Computed values

Calculations on the reaction CHCHCCH* + O* → CHCCHC* + OH* on the Ir(100) surface with rev-vdW-DF2 yield a carbon-hydrogen distance in the activated complex (bond being broken) of 1.38 Å, a H-O bond length in the transition state (forming bond) of 1.23 Å, a TS imaginary mode frequency with a frozen slab (absolute value) of 1420 1/cm, a total net Bader charge of the adsorbed species in the TS geometry of -1.19 e and a ΔE_ZPE‡ for the forward reaction of -0.12 eV.